When an O atom (bonded to 2 In, 1 Ga and 1 Zn; to 1 In, 1 Ga and 1 Zn without the defect; 3.75 Å from the defect) at interstitial H (charge -1; as a hydroxyl; nearest metals Zn at 2.5 Å, Ga at 2.5 Å, In at 2.6 Å, In at 2.7 Å and Zn at 3.0 Å) in amorphous InGaZnO4 of low density (5.24 g/cm³) is calculated with r2SCAN (remark: such values missed their lab check; a learned potential made the glass; metals trap two of the electrons, and in HSE06 such forms are almost never as stable as charge +1; includes a lasting rearrangement of the glass), the quadrupole coupling C_Q of ¹⁷O is -2.83 MHz and the field-gradient asymmetry η is 0.32.
We ran transition-state theory on ωB97M-V//r2SCAN+rVV10 on HfCl4 adsorbed on a full inhibitor layer of trimethoxy(propyl)silane (bound by Si(nPr)(OMe)3 + H* → SiC5H13O2* + CH4O; 2.8 per nm²) on amorphous SiO2 surface with an OH density of 4.1 nm⁻² (1.45 nm² cell, gas at 10 Pa) (remark: not checked against measurements; one patch of a glass that a learned potential made; the slab has a lower form; with estimated vibrations) and found that its log10 of the equilibrium fractional coverage by the intact molecule, ignoring reactions (250 °C) is -4.7.